Calculated properties

Calculations on the F-F pair (FN–FN) in wurtzite GaN (charge +1, spin 1/2, about C1 symmetry, nucleus: Ga with 3 N at 1.93 to 1.96 Å, 3.09 Å from the atom with the most spin) with DD-PBE0 on HSE06 geometries (remark: this charge is never the stable one) yield a ⁶⁹Ga nuclear quadrupole coupling eQV_zz/h of 47.7 MHz and a Voronoi atomic spin population ρ of 0.131 electrons.

Calculations on technetium incorporated on the gallium sublattice in beta-gallium oxide (charge +3, spin 1/2, on the Ga site with 4 O at a mean 1.84 Å, about Cs symmetry, nucleus: Ga with 6 O at 1.87 to 2.18 Å, 3.35 Å from the atom with the most spin) with DD-PBE0 on HSE06 geometries yield a ⁶⁹Ga nuclear quadrupole coupling eQV_zz/h of 8.59 MHz and a Voronoi atomic spin population ρ of 0.002 electrons.

With HSE06, we obtain for the Al-Li pair (AlZn–LiZn) in monoclinic InGaZnO4 (space group No. 10) (Ga and Zn ordered in rows, charge +1, spin 1/2, about C1 symmetry, nucleus: Ga with 5 O at 1.87 to 2.12 Å, 1.92 Å from the atom with the most spin) (remark: the sign means little, as η is near 1) a ⁶⁹Ga nuclear quadrupole coupling eQV_zz/h of 12.9 MHz and an EFG asymmetry (V_xx − V_yy)/V_zz of 0.92.